Computed values

rhombohedral Cs3K2AuSb2 (space group R-3m)
functional: PET-MAD-S 1.6+D3(BJ) (machine-learned potential)
V/N: 40 A^3/atom

monoclinic Ti2VCN2 (space group Cm)
functional: BLYP
magnetization M: 0.0 μB per atom

tetragonal TaTiN (space group P4/nmm)
functional: GGA-PBEsol
DOS near EF (about ±0.2 eV): 1.025 states/eV per atom

Ba3BPO3 (space group P63/mmc)
functional: r2SCAN+D3(BJ)
static dielectric constant κ: 14

orthorhombic Cu3Ni3Sn2 (space group Fmmm), under biaxial strain of -3% in the (100) plane
functional: r²SCAN
remark: without LO-TO splitting
ω_max(Γ): 264 cm⁻¹

LiAuF4 (space group I4/mcm)
functional: r2SCAN+D3(BJ)
formation energy per atom: -1.9 eV atom⁻¹

tetragonal MnNi4 (space group I4/m)
functional: MACE-MPA-0 (machine-learned potential)
bulk modulus K: 171 GPa

cubic Pd2InAl (space group Fm-3m)
functional: SevenNet-0 (machine-learned potential)
V/N: 16 A^3/atom

triclinic CuHg2AlTeS3 (space group P1)
functional: MACE-MPA-0 (machine-learned potential)
V/N: 25 A^3/atom

trigonal GeSi2 (space group P-3m1), under biaxial strain of +1% in the (0001) plane
functional: GFN1-xTB (tight binding)
theoretical smallest valence-to-conduction band gap at the same k-point: 0.724 eV

cubic GaVO4 (space group F-43m)
functional: GGA-PBEsol
bulk modulus K: 95 GPa

TiRuGe (space group P-6m2)
functional: SevenNet-l3i5 (machine-learned potential)
elastic tensor component C11: 122.1 GPa
elastic tensor component C12: 291.0 GPa
elastic tensor component C13: 126.2 GPa
elastic tensor component C33: 268.4 GPa
elastic tensor component C44: 0.68 GPa